Calculated properties

compound & symmetry & case & theory & remark & result \\
\hline
F-43m phase of BP with Se-for-P substitution at 6.25% of the P positions (doping level 2.7×10²¹ cm⁻³) & - & neutral dopants arranged periodically, fixed undoped r2SCAN cell, without spin-orbit interaction & TASK on r²SCAN geometries & the same calculation in HSE06 missed its lab check & computed change in the band gap (undoped host with as many electrons in jellium) -0.038 eV; optical effective mass (undoped host with as many electrons in jellium) 0.416 m_e; unscreened plasma energy (undoped host with as many electrons in jellium) 2.98 eV \\
gaseous CrO2Et2 & - & name: diethyldioxochromium & CCSD(T)//ωB97X-D3(BJ) & not checked against measurements; a large triples correction; spin-contaminated & adiabatic ionization energy (the cation is rearranged) 8.10 eV \\
unbroken Si-O bond near the interface of monoclinic HfO$_{2}$(001) on top of amorphous SiO$_{2}$ & - & 0.6 Å into the amorphous SiO2 from interface 1, total charge 0, reaction: Si-O + HCl → Si-Cl + H-O & r2SCAN & one path at one site in one model; the bonds that change differ from those named; an end point may not be fully relaxed; only H's modes are counted; not checked against measurements & zero-point correction to the forward barrier (with hydrogen) -0.078 eV; zero-point correction to the forward barrier (with deuterium) -0.055 eV; zero-point correction to the reverse barrier (with hydrogen) -0.155 eV; zero-point correction to the reverse barrier (with deuterium) -0.110 eV; zero-point correction to the reaction energy (with hydrogen) 0.077 eV; zero-point correction to the reaction energy (with deuterium) 0.055 eV \\
amorphous Ga-Zn oxide (Ga:Zn = 1:2) & - & O atom (bonded to 1 Ga and 2 Zn; to 1 Ga and 3 Zn without the defect; 3.20 Å from the defect) at an O vacancy holding one H (charge +1; as H on metal; the missing O was bonded to 4 Zn; nearest metals Zn at 1.7 Å, Zn at 1.9 Å, Zn at 2.1 Å, Zn at 2.4 Å and Zn at 3.4 Å) & HSE06 on r²SCAN geometries & such values missed their lab check; a learned potential made the glass & quadrupole coupling C_Q of ¹⁷O 4.99 MHz \\
amorphous mixed oxide of indium, gallium and zinc in the atomic proportions 3:2:1 & - & O atom (bonded to 1 In, 2 Ga and 1 Zn at 1.85 to 2.15 Å), sample 4, generated by quenching, no defect introduced & r²SCAN with semicore states & such values missed their lab check; a learned potential made the glass & quadrupole coupling C_Q of ¹⁷O -3.16 MHz \\
cubic Sc$_{2}$O$_{3}$ & No. 206 & H–H defect pair (H$_{i}$–H$_{i}$), charge 0, C1 symmetry, local vibrational mode: the 2nd highest of 4, a rattling of H2 mixed with its rotation, which is far from harmonic & r2SCAN & the structure may be metastable in r2SCAN & isotope shift of the harmonic wavenumber (D in place of H at both of the defect's H) -310.3 cm-1; harmonic H/D wavenumber ratio (D in place of H at both of the defect's H) 1.396 \\
NH$_{4}$⁺-assisted Si–Ge cleavage by aqueous HF$_{2}$⁻ in the Si(GeH$_{3}$)$_{3}$-GeH$_{3}$ model of SiGe & - & 3 additional explicit water molecules, 1 M preassociated etchant, direct pathway without adduct formation & r²SCAN-D4/SMD//B3LYP-D4 & this method missed its lab check; ωB97M-V's barriers for Ge and SiGe are far above those from measured etch rates & Gibbs energy barrier at 25 °C (largest rise from the reactants or any minimum reached first) 114.4 kJ/mol; log10 of the Eyring rate per bond in s⁻¹ (25 °C, 1 mol/L of preassociated etchant) -7.2 \\
Hf(NMe2)4 adsorbed on AlN(0001), with three F for every four top Al atoms & - & coverage 1.00 per nm², intact & RPBE-D3//r²SCAN+rVV10 & not checked against measurements; partly dissociated, with a bond stretched by over 18%; the slab has an unscreened polarization field; a bond of the surface opens & adsorption energy (negative if bound) -4.35 eV \\
(Er, Ta) co-doped anatase TiO$_{2}$ (1 Er_Ti + 1 Ta_Ti in 16 f.u.) & - & most stable arrangement identified, P1 cell fully relaxed at 0 GPa & PBEsol & not checked against measurements & lowest zone-center optical phonon (48-atom cell, no LO-TO splitting) 50 cm-1; highest zone-center optical phonon (48-atom cell, no LO-TO splitting) 882 cm-1 \\
tetragonal Al$_{3}$Ti & No. 139 & Bi substitutional on Ti & RPBE on r²SCAN geometries & not checked against measurements & solution energy (against bulk Bi and bulk Ti) 3.87 eV \\
gaseous Ni(C11H25NPS)2 (C11H25NPS has SMILES CC(C)N=P([S-])(C(C)(C)C)C(C)(C)C) & - & from the solid, SG P21/c, 4 formula units in the primitive cell & r²SCAN on an unrelaxed geometry taken from a crystal & - & energy of the S = 0 state relative to the S = 1 state 113 kJ/mol \\
diamond cubic Si & No. 227 & Mn–Au defect pair (Mn$_{i}$–Au$_{Si}$), charge 0, spin 2, about Cs symmetry, nucleus: Mn with 9 Si at 2.50 to 2.77 Å and 1 Au at 2.54 Å, part of the defect and with the most spin & HSE06 & transition-metal guests' couplings missed their lab check; sensitive to the k-mesh; rough, as it's sensitive to the k-mesh; the orbital term is left out, and may be large & principal ⁵⁵Mn hyperfine value (smallest in size) -53.6 MHz; principal ⁵⁵Mn hyperfine value (middle in size) -60.4 MHz; principal ⁵⁵Mn hyperfine value (largest in size) -60.8 MHz; core-polarization part of the isotropic ⁵⁵Mn hyperfine coupling -252 MHz \\
amorphous mixed oxide of indium, gallium and zinc in the atomic proportions 4:1:1 & - & In atom (bonded to 6 O; 3.70 Å from the defect) at an O vacancy holding one H (charge +1; as H on metal; the missing O was bonded to 3 In; nearest metals In at 2.1 Å, In at 2.2 Å, In at 2.9 Å, In at 3.7 Å and In at 3.7 Å) & HSE06 on r²SCAN geometries & such values missed their lab check, which had only other elements; a learned potential made the glass & quadrupole coupling C_Q of ¹¹⁵In -97 MHz \\
zinc blende AlSb & - & Mn interstitial, Δμ$_{i}$ = 0 for all elements, relative to the elemental phases & HSE06 & a lower state may be missing; the guest may have taken a host atom's site; a hybrid suits this metal reservoir poorly; not checked against measurements & formation energy with Fermi level at valence band top (charge -1) 2.96 eV \\
hexagonal VN & No. 187 & Cr interstitial & r2SCAN & not checked against measurements & solution energy (against bulk Cr) 9.01 eV \\
excess Ir atom in non-crystalline ZrSiO$_{4}$ & - & charge state q = +2, electron chemical potential at midgap, average over the cells' most stable sites & PBEsol on r²SCAN geometries & not checked against measurements; a learned potential made the glass & solution energy (against bulk Ir) 3.57 eV; solution energy (against a free Ir atom) -4.80 eV \\
Mo & Im-3m & Mg-C pair (Mg on Mo's site and interstitial C), 108-site supercell & PBEsol on rescaled r²SCAN geometries & not checked against measurements; the interaction reaches far, so further shells and periodic images may matter; only an order of magnitude, with no vibrational entropy & log10 of the equilibrium pairing constant (the pairs' concentration over the product of the lone atoms', all per host atom, in dilute solution at 100 °C) 4.1; log10 of the equilibrium pairing constant (the pairs' concentration over the product of the lone atoms', all per host atom, in dilute solution at 400 °C) 2.7 \\
ZrO$_{2}$($\bar{1}$11) (monoclinic, fluorinated surface, 18.0 F/nm²) & - & reaction Zr(hfac)2* + F* + Hhfac(g) → Zr(hfac)3* + HF(g) at a top Zr atom (originally bonded to 6 F; already out on the surface, 6.4 Å from its lattice site), rebuilt surface, 1.33 nm² simulation cell & r²SCAN+rVV10 & not checked against measurements; crowded by its periodic images; the surface has many rebuilt forms, and lower ones may exist; the surface is metastable, as it has a lower form & reaction energy of the ligand's uptake 0.08 eV \\
second transition state in the aqueous cleavage of the W-N bond of WO2(OH)-NHWO2OH (a cluster model of the oxidised surface of a nitride of W) by HF with H3O⁺ & - & 3 further explicit waters, etchant at 1 mol/L, its parts already together, a path on which the metal first binds the new group; at this point: W-N breaks & ωB97M-V/SMD//B3LYP-D4 & - & W-N Wiberg bond order (bond to the leaving group) 0.07; intrinsic atomic orbital charge on the central W 2.11 e; intrinsic atomic orbital charge on the leaving N -0.88 e \\
hydroxylated α-Al$_{2}$O$_{3}$(0001) termination with 15.3 μ-OH/nm² & - & B atom (bonded to 3 O of the surface) of the adsorbed product of the step O-H* + (O)2BCl* → (O)3B* + HCl (earlier: BCl3 binds at O-H and loses Cl as HCl, then the grafted group loses Cl as HCl to another O-H), adsorption density 0.73 nm⁻² & r²SCAN ΔSCF on r²SCAN+rVV10 geometries & not checked against measurements; the product may have lower forms & core-level B 1s binding-energy shift (relative to B bonded to 3 Cl in gaseous BCl3) -3.74 eV; initial-state part of the B 1s shift (relative to B bonded to 3 Cl in gaseous BCl3) -3.42 eV; final-state (screening) part of the B 1s shift (relative to B bonded to 3 Cl in gaseous BCl3) -0.32 eV \\
bare RuO$_{2}$(110) surface & - & ordered monolayer of the thiol C12H26S (R-SH → RS* + H*, R = dodecyl, H* on a surface anion) & BEEF-vdW on rev-vdW-DF2 geometries & this kind of calculation missed its lab check; r2SCAN+rVV10's magnetism here may be an artefact; at one density or more, a packing that reacted further is lower, so the layer may not last; at one density or more, without spin, though the layer may be magnetic & packing density with the lowest energy per molecule (out of 2.55, 3.4 and 5.1) 2.55 molecules/nm² \\
c-BN & - & Mg–C defect pair (Mg$_{B}$–C$_{N}$), charge +1, spin 1/2, about C1 symmetry, nucleus: Mg with 3 N at 1.86 to 1.93 Å and 1 C at 1.92 Å, part of the defect, 1.93 Å from the atom with the most spin & r²SCAN on HSE06 geometries & probably depends on the cell's size; the isotropic part lacks core polarization & isotropic ²⁵Mg hyperfine coupling a 5.74 MHz; axial ²⁵Mg hyperfine coupling b (A∥ = a + 2b) -1.62 MHz \\
(2×1)-reconstructed Ge(100) with one H on every dimer atom after H→F exchange of 6.3 per nm² & - & surface unit cell of 1.28 nm² & r²SCAN+rVV10 & this method missed its lab check on level shifts & highest occupied level of the slab's upper half (relative to vacuum) -7.23 eV; lowest unoccupied level of the slab's upper half (relative to vacuum) -5.91 eV \\
H loss from adsorbed Rh(CH$_{2}$CHCH$_{2}$)(CO)$_{2}$ to give Rh(CH$_{2}$CHCH)(CO)$_{2}$* and H* on the Al/Rh termination of RhAl(110) after preadsorption of 4.0 C$_{2}$H$_{5}$/nm² & - & 1.01 nm² surface supercell & harmonic transition-state theory on RPBE//rev-vdW-DF2 & the barrier may be too high, as the path starts above the reactants' lowest state; the layer rearranges into a higher form than its reference, and a lower one may exist; may be too fast, as any rise to the separated fragments isn't counted & log10 of the reaction probability per collision from the gas (300 °C, if the layer doesn't block it) -23.8 \\